First-principles data

r²SCAN+D3(BJ) run on monoclinic zirconium molybdate (ZrMo₂O₈) [C2/m] finished: unit-cell parameter a = 9.809 Å, unit-cell edge length b = 6.001 Å, crystal density = 4.233 g/cm3, ⟨dNN⟩ = 1.786 Å, cell angle beta (conventional cell) = 94.12 deg, min. Mo–1NN distance = 1.710 Å; vs expt.: ZrMo2O8 (phase not stated): density 3.9 g/cm³